rev-vdW-DF2 run on SiH2CH3 adsorbed on Si-terminated IrSi(011) (axes b < a < c) precovered with 8.9 CH3 per nm², 1.57 nm² cell (remark: the layer has a lower arrangement that the search missed) finished: shortest adsorbate-to-substrate Si–Ir bond distance = 2.34 Å, shortest adsorbate-to-substrate H–Ir bond distance = 1.68 Å, largest C-H bond length inside the adsorbate = 1.10 Å, r(C–Si) within the adsorbate = 1.91 Å, largest Si-H bond length inside the adsorbate = 1.78 Å